[r2SCAN molecular dynamics] GaN(10-10), with one NH2 on each top Ga and one H on each top N, recoil ejection of NH2 from the surface, kick along the outward normal to the group NH2 as a whole, which has 1 N-Ga bond to the surface and whose N lies 0.73 Å below the highest atom, 0.99 nm² cell at 0 K, one trajectory after a recoil of 4.192 eV: Δz of NH2 at 7.94 fs = 0.53 angstrom, Δz of NH2 at 16.9 fs = 1.01 angstrom, Δz of NH2 at 30.4 fs = 1.53 angstrom, Δz of NH2 at 48.4 fs = 2.03 angstrom, Δz of NH2 at 70.9 fs = 2.53 angstrom, Δz of NH2 at 97.9 fs = 3.02 angstrom